{"compound": "wurtzite LiCl", "method": "r2SCAN, of the electrons alone, at long wavelengths", "refractive index": 1.546, "birefringence": 0.008, "expt.": "LiCl (NaCl type, Fm-3m): refractive index = 1.662 (at 589 nm, 291 K)"}
{"compound": "PdSiS", "space_group": "Pca2₁, no. 29", "method": "r2SCAN, of the electrons alone, at long wavelengths", "refractive index": 4.173, "birefringence": 0.203}